At the r2SCAN+rVV10 level, the band of the C-O stretch of O bonded to C and Hf (mixed with the Si-O stretch of O bonded to Hf and Si; the lower in wavenumber of 2 such; one mode per cell) at the reacting site after the step O-HfCl3* + iPrOH → O-HfCl2(OiPr)* + HCl (earlier: HfCl4 binds at O-H and loses Cl as HCl) on α-cristobalite SiO2(101) surface with 4.9 single silanol groups per nm² (lateral cell size 1.6 nm²) (remark: the product may have lower forms) shows a mean length of the stretching bonds of 1.421 Å, a Cartesian force constant between the bond's two atoms (along the bond) of 16.0 eV/Å² and a share of the named motion in the band of 24 %.